First-principles data

According to HISS, interstitial O near the interfaces of SiO2 on 4H-SiC(0001) and (000-1) (0.3 Å deep on the 4H-SiC side of interface 1, Si-face 4H-SiC(0001)/SiO2, 1 C + 1 Si bonds at q = 0, 2 Si bonds at q = -2) (remark: one site in one model; a metastable level in HSE06; its rebonding leaves an atom further out short of a bond; the defect moves or rebonds away from this site; its depth differs with its charge; the same calculation in HSE06 missed its lab check) has an ε(-1/-2) − E_VBM, 4H-SiC of 1.90 eV.